First-principles data

With rev-vdW-DF2//r2SCAN+rVV10, we obtain for an inhibitor layer of aniline (bound by aniline + OH* → C6H6N* + H2O) on amorphous TiO2 with 4.1 OH per nm² (1.46 nm² cell) (remark: r2SCAN+rVV10 missed its lab check on layers' densities and losses; one patch of a glass that a learned potential made; the full layer is unfavourable at 200 °C and 100 Pa) a reaction energy per newly adsorbed molecule as the surface density rises from 2 to 2.7 molecules/nm² of 0.49 eV and a reaction energy per newly adsorbed molecule as the surface density rises from 2.7 to 3.4 molecules/nm² of 0.58 eV. Calculations on an inhibitor layer of 1-hexyne (bound by BuCCH + H* → C6H11*) on amorphous SiO2 with 4.1 OH per nm² (1.45 nm² cell) with rev-vdW-DF2//r2SCAN+rVV10 (remark: r2SCAN+rVV10 missed its lab check on layers' densities and losses; one patch of a glass that a learned potential made; the slab has a lower form; this layer may not form) yield a reaction energy per newly adsorbed molecule as the surface density rises from 0 to 0.7 molecules/nm² of -1.84 eV, a reaction energy per newly adsorbed molecule as the surface density rises from 0.7 to 1.4 molecules/nm² of -1.37 eV, a reaction energy per newly adsorbed molecule as the surface density rises from 1.4 to 2.1 molecules/nm² of -1.74 eV, a reaction energy per newly adsorbed molecule as the surface density rises from 2.1 to 2.8 molecules/nm² of -1.62 eV, a reaction energy per newly adsorbed molecule as the surface density rises from 2.8 to 3.4 molecules/nm² of -1.44 eV and a reaction energy per newly adsorbed molecule as the surface density rises from 3.4 to 4.1 molecules/nm² of -0.99 eV. With ωB97M-V//r2SCAN+rVV10, we obtain for an inhibitor layer of butanethiol (bound by BuSH + F* → C4H9S* + HF) on amorphous HfO2 with 6.7 F per nm² (1.19 nm² cell) (remark: r2SCAN+rVV10 missed its lab check on layers' densities and losses; one patch of a glass that a learned potential made; sensitive to the site; the full layer is unfavourable at 200 °C and 100 Pa; the slab has a lower form; this layer may not form) a reaction energy per newly adsorbed molecule as the surface density rises from 3.3 to 4.2 molecules/nm² of 0.61 eV and a reaction energy per newly adsorbed molecule as the surface density rises from 4.2 to 5 molecules/nm² of 1.23 eV. With r2SCAN+rVV10, we obtain for an inhibitor layer of ethanethiol (bound by EtSH → C2H5S* + ½ H2) on clean copper (111) surface (1.48 nm² cell) (remark: this method missed its lab check on layers' densities and losses) a reaction energy per newly adsorbed molecule as the surface density rises from 4 to 4.7 molecules/nm² of -1.37 eV, a reaction energy per newly adsorbed molecule as the surface density rises from 4.7 to 5.4 molecules/nm² of -1.24 eV, a reaction energy per newly adsorbed molecule as the surface density rises from 5.4 to 6.1 molecules/nm² of -1.48 eV and a reaction energy per newly adsorbed molecule as the surface density rises from 6.1 to 6.7 molecules/nm² of 0.50 eV. Calculations on an inhibitor layer of pinacolborane (bound by HBpin → BC6H12O2* + ½ H2) on bare W(110) (1.48 nm² cell) with optB88-vdW//r2SCAN+rVV10 (remark: r2SCAN+rVV10 missed its lab check on layers' densities and losses; this form may be reached only by further steps) yield a reaction energy per newly adsorbed molecule as the surface density rises from 0 to 0.7 molecules/nm² of -1.81 eV, a reaction energy per newly adsorbed molecule as the surface density rises from 0.7 to 1.3 molecules/nm² of -1.90 eV, a reaction energy per newly adsorbed molecule as the surface density rises from 1.3 to 2 molecules/nm² of -1.74 eV and a reaction energy per newly adsorbed molecule as the surface density rises from 2 to 2.7 molecules/nm² of -0.71 eV. Calculations on an inhibitor layer of butylphosphonic acid (bound by BuPO3H2 + OH* → PC4H10O3* + H2O) on amorphous Al$_2$O$_3$ surface with an OH density of 7.2 nm⁻² (1.11 nm² cell) with HSE06-D3(BJ)//r2SCAN+rVV10 (remark: r2SCAN+rVV10 missed its lab check on layers' densities and losses; one patch of a glass that a learned potential made; the slab has a lower form) yield a reaction energy per newly adsorbed molecule as the surface density rises from 0 to 0.9 molecules/nm² of -1.79 eV, a reaction energy per newly adsorbed molecule as the surface density rises from 0.9 to 1.8 molecules/nm² of -1.68 eV, a reaction energy per newly adsorbed molecule as the surface density rises from 1.8 to 2.7 molecules/nm² of -1.60 eV, a reaction energy per newly adsorbed molecule as the surface density rises from 2.7 to 3.6 molecules/nm² of -0.70 eV, a reaction energy per newly adsorbed molecule as the surface density rises from 3.6 to 4.5 molecules/nm² of -0.97 eV and a reaction energy per newly adsorbed molecule as the surface density rises from 4.5 to 5.4 molecules/nm² of -1.06 eV. With optB88-vdW on rev-vdW-DF2 geometries, we obtain for an ordered monolayer of the thiol C11H24S (R-SH → RS* + ½ H2, R = undecyl) on bare Ag(111) substrate (remark: not checked against measurements; without the metal adatoms that real thiolates bind; a small difference, which magnifies errors) a differential reaction energy per molecule from 3.97 to 4.63 molecules/nm² (negative = favorable) of -2.1 eV and a differential reaction energy per molecule from 4.63 to 5.56 molecules/nm² (negative = favorable) of -1.7 eV. With r2SCAN+rVV10 on rev-vdW-DF2 geometries, we obtain for an ordered monolayer of the phosphonic acid C2H7O3P (R-PO(OH)2 → RPO3H* + ½ H2, R = ethyl) on bare Mo(110) (remark: not checked against measurements; a small difference, which magnifies errors) a differential reaction energy per molecule from 3.58 to 4.09 molecules/nm² (negative = favorable) of -3.6 eV and a differential reaction energy per molecule from 4.09 to 4.77 molecules/nm² (negative = favorable) of -3.9 eV. With rev-vdW-DF2//r2SCAN+rVV10, we obtain for an inhibitor layer of pyrrole (bound by pyrrole → C4H4N* + H*, opening a bond of the surface) on amorphous Si3N4 with 4.3 NH2 and 4.3 NH per nm² (1.16 nm² cell) (remark: r2SCAN+rVV10 missed its lab check on layers' densities and losses; one more molecule would fit; one patch of a glass that a learned potential made; sensitive to the site; the slab has a lower form; this layer may not form) a reaction energy per newly adsorbed molecule as the surface density rises from 0.9 to 1.7 molecules/nm² of -0.98 eV and a reaction energy per newly adsorbed molecule as the surface density rises from 1.7 to 2.6 molecules/nm² of 0.01 eV. Calculations on an inhibitor layer of acetic acid (bound by AcOH → C2H3O2* + ½ H2) on clean ruthenium (0001) surface (1.57 nm² cell) with optB88-vdW//r2SCAN+rVV10 (remark: r2SCAN+rVV10 missed its lab check on layers' densities and losses) yield a reaction energy per newly adsorbed molecule as the surface density rises from 0 to 0.6 molecules/nm² of -1.44 eV, a reaction energy per newly adsorbed molecule as the surface density rises from 0.6 to 1.3 molecules/nm² of -1.51 eV, a reaction energy per newly adsorbed molecule as the surface density rises from 1.3 to 2.5 molecules/nm² of -1.59 eV, a reaction energy per newly adsorbed molecule as the surface density rises from 2.5 to 3.2 molecules/nm² of -1.54 eV, a reaction energy per newly adsorbed molecule as the surface density rises from 3.2 to 4.4 molecules/nm² of -1.63 eV and a reaction energy per newly adsorbed molecule as the surface density rises from 4.4 to 5.1 molecules/nm² of -1.63 eV. With r2SCAN+rVV10, we obtain for an inhibitor layer of dichlorodimethylsilane (bound by SiMe2Cl2 → SiC2H6Cl* + Cl*) on bare (100) face of TiN (1.78 nm² cell) (remark: this method missed its lab check on layers' densities and losses; its electronic state is in doubt) a reaction energy per newly adsorbed molecule as the surface density rises from 0 to 0.6 molecules/nm² of -1.71 eV, a reaction energy per newly adsorbed molecule as the surface density rises from 0.6 to 1.1 molecules/nm² of -1.77 eV, a reaction energy per newly adsorbed molecule as the surface density rises from 1.1 to 1.7 molecules/nm² of -1.68 eV and a reaction energy per newly adsorbed molecule as the surface density rises from 1.7 to 2.2 molecules/nm² of -0.67 eV. Calculations on an inhibitor layer of 3-hexyne (bound by hexyne + H* → C6H11*) on Cu$_2$O(100) slab with 5.6 bridge-bonded OH per nm² (native Cu oxide model) (1.43 nm² cell) with HSE06-D3(BJ)//r2SCAN+rVV10 (remark: r2SCAN+rVV10 missed its lab check on layers' densities and losses; this layer may not form) yield a reaction energy per newly adsorbed molecule as the surface density rises from 0 to 0.7 molecules/nm² of -1.81 eV, a reaction energy per newly adsorbed molecule as the surface density rises from 0.7 to 1.4 molecules/nm² of -1.88 eV, a reaction energy per newly adsorbed molecule as the surface density rises from 1.4 to 2.1 molecules/nm² of -1.94 eV, a reaction energy per newly adsorbed molecule as the surface density rises from 2.1 to 2.8 molecules/nm² of -1.57 eV and a reaction energy per newly adsorbed molecule as the surface density rises from 2.8 to 3.5 molecules/nm² of -0.59 eV.